Task: estimate the rev-vdW-DF2 result for atomic O adsorbate on Si-terminated Mo3Si(110) with a preadsorbed O density of 14.8 per nm² (surface cell area 1.35 nm²) (remark: the surface itself rearranges; the layer rearranges into a higher form than its reference, and a lower one may exist; the layer has a lower arrangement that the search missed).
Answer: nearest surface Si distance from adsorbate O 1.60 Å and nearest surface Mo distance from adsorbate O 2.10 Å

Task: estimate the rev-vdW-DF2 result for atomic O adsorbed on Ni-terminated δ-Ni2Si(100) (axes b < a < c) precovered with 15.3 Si per nm² (1.05 nm² cell).
Answer: nearest surface Si distance from adsorbate O 1.69 Å